DFT results

hybrid DFT (HSE06) run on calcium hexafluorotitanate in Fm-3m (remark: doubtful: it includes the strain energy of another functional's geometry) finished: ΔH_f = -3.83 eV atom⁻¹
PET-MAD-S 1.6 (machine-learned potential) run on Sc6IrTeSe in P-62c finished: ΔH_f = -0.99 eV atom⁻¹
rev-vdW-DF2 run on PdAgBr6 in C2/m finished: ΔH_f = -0.44 eV atom⁻¹
vdW-DF-C09 run on MgTi3Fe4 in R-3m (remark: doubtful: it includes the strain energy of another functional's geometry) finished: ΔH_f = -0.13 eV atom⁻¹
SevenNet-l3i5 (machine-learned potential) run on TaNi2P2 in P-3m1 finished: ΔH_f = -0.67 eV atom⁻¹
DFT (LDA) run on cesium oxide in Pnma (remark: doubtful: it includes the strain energy of another functional's geometry) finished: ΔH_f = -1.21 eV atom⁻¹; vs experimental value: Cs2O (hexagonal, R-3m): formation enthalpy -346 kJ/mol (298 K)
SevenNet-l3i5+D3(BJ) (machine-learned potential) run on strontium titanate in R3m finished: ΔH_f = -3.24 eV atom⁻¹; vs experimental value: SrTiO3 (Pm-3m): formation enthalpy -400.9 kcal/mol (298 K)
DFT-PBEsol run on Sc2Rh4Zn2B in I4/mmm finished: ΔH_f = -0.72 eV atom⁻¹
DFT (r2SCAN) run on FeCo3Ru4Ni6 in Pm finished: ΔH_f = 0.15 eV atom⁻¹
hybrid DFT (HSE06) run on CdGe4Se5 in I4/mmm finished: ΔH_f = -0.24 eV atom⁻¹
DFT (r2SCAN) run on Ta2Ir5Rh in Amm2 (remark: doubtful: it includes the strain energy of another functional's geometry) finished: ΔH_f = -0.71 eV atom⁻¹
hybrid DFT (HSE06) run on Au3Cu3Sn2 in Pmmm finished: ΔH_f = -0.04 eV atom⁻¹
PET-OMAD-S+D3(BJ) (machine-learned potential) run on InGaS3 in R3m finished: ΔH_f = -0.68 eV atom⁻¹
hybrid DFT (HSE06) run on InSnBi in Pnma (remark: doubtful: it includes the strain energy of another functional's geometry) finished: ΔH_f = 0.11 eV atom⁻¹
rSCAN run on Ga2B2NAs3 in Amm2 (remark: doubtful: it includes the strain energy of another functional's geometry) finished: ΔH_f = 0.11 eV atom⁻¹
DFT-PBEsol run on ordered PbS0.5Se0.25Te0.25 in P3m1 finished: ΔH_f = -0.33 eV atom⁻¹